DFT results

## Li2Al4NbVN8(1 0 -1) surface [#4]
r2SCAN results
ionization potential: 4.54 eV

## ZnGa3Al3 [#146]
r2SCAN results
compression modulus: 75 GPa

## Zn2AsI [Pna21]
HSE06 results
theoretical minimum direct energy gap: 2.32 eV

## PbAuF5 [#15]
HSE06 with spin-orbit coupling where it matters results
electron band mass: 1.27 mₑ

## 2H-niobium diselenide
r2SCAN results
remark: the magnetic order is undecided
net spin moment: 0.30 Bohr magnetons per atom

## TiNb2C3 [#71], spin-orbit: if heavy
isotropic Eliashberg theory in r2SCAN results
superconducting T_c within the isotropic approximation to Eliashberg theory: 7.4 K

## CaPdO2 [#12], temperature: 300
Boltzmann equation in PET-MAD, on a structure that the potential relaxed and DFT didn't results
relative coherence contribution to the lattice thermal conductivity at 300 K (BTE, machine-learned potential): 0.60 %
4-phonon scattering normalised by total scattering for heat-transporting modes at 300 K (phonon Boltzmann equation, MLFF): 4.8 %
κ-weighted median phonon MFP (MLIP, BTE, 300 K): 44.1 nm
lattice contribution to the a-axis thermal conductivity at 300 K (MLFF + BTE): 10.33 W/m·K
b-axis lattice thermal conductivity at 300 K (machine-learned interatomic potential, phonon BTE): 37.33 W/m·K
c-axis phonon thermal conductivity κ_ph at T = 300 K (Boltzmann transport equation, MLFF): 15.06 W/m·K

## Hf2V3Si [#166]
r2SCAN results
cell volume per atom: 16.3 Å^3/atom

## TiNiPb(0 0 1) surface [#115], without spin polarization
PBEsol results
surface energy σ: 1.69 J/m²

## MgHgO2 [R-3m]
r2SCAN results
compression modulus: 107 GPa

## Li3MnAl3O8 [#166]
r2SCANh results
theoretical minimum direct energy gap: 4.66 eV
density: 3.67 g/cm3
energy relative to competing phases: 28 meV/atom

## Ba2La2MgTi3O12 [#166]
r2SCAN with the gap of HSE06, with independent particles results
imaginary part of the film's refractive index at 532 nm: 0.00
532 nm refractive index (RI) of the film: 2.29

## Ca6BiO6 [#139]
rev-vdW-DF2 results
cell volume per atom: 15.4 Å^3/atom

## PHF4 [Cmcm]
HSE06 results
theoretical minimum direct energy gap: 9.68 eV

## gallium vanadate [#12]
HSE06, on the structure from r2SCAN+U results
ε_∞ (HSE06): 4.65

## LaPd3O4 [#223]
r2SCAN results
compression modulus: 182 GPa

## Zn2ScAlO5(11-20) surface [#194]
r2SCAN results
surface energy σ: 1.35 J/m²

## rhombohedral barium titanate [#160]
HSE06 results
theoretical minimum direct energy gap: 4.33 eV
expt.: BaTiO3 (tetragonal, P4mm): smallest direct gap 3.05 eV (single crystal, 298 K, from k^2 extrapolation, optical absorption edge)

## copper(I) selenide [#29], wavelength: 980, thickness: 1500, diameter: 20, bias: 2, gap: HSE06, bands: hse06, electron mobility: 400
a photodiode's simulation (drift-diffusion from r2SCAN+rVV10 and HSE06, with an input set by hand) results
remark: with an input set by hand
PD bandwidth: 10.56 GHz
quantum efficiency at a wavelength of 980 nm: 99 %
bandwidth-efficiency product (BEP): 10.44 GHz
saturation photocurrent per unit area: 1527.0 A/cm²

## Ba2Y2O5 [#12]
r2SCAN results
shear modulus: 44 GPa
E: 116 GPa

## Cs2AgNiO4 [#38], temperature: 300, mass of: Ag, mass: 197.0
Boltzmann equation in the hybrid HSE06, with Ag's mass set to 197 results
mean frequency-normalised phonon broadening at 300 K from HSE06 Boltzmann transport with one element's atomic mass artificially changed: 4.86 %
wave-like tunneling fraction of κ_L at 300 K from the HSE06 Boltzmann transport equation with one element's atomic mass altered: 7.52 %
four-phonon scattering fraction for heat-carrying phonons at 300 K (BTE, HSE06, one element's mass changed): 23.3 %
phonon mean free path at 50% cumulative lattice thermal conductivity at 300 K (BTE, HSE06, one element's mass changed): 6.8 nm

## BeSiO3 [#9], temperature: 300
r2SCAN results
lattice thermal conductivity κ_L in the c direction at 300 K from the phonon BTE with the r2SCAN functional: 30.75 W/m·K

## Ag2ZnSiO4 [#20]
r2SCAN, averaged at 300 K, over all directions results
⟨m_h*⟩: 4.00 mₑ

## Sr3SiO5 [P4/ncc]
r2SCAN results
shear modulus: 51 GPa
E: 121 GPa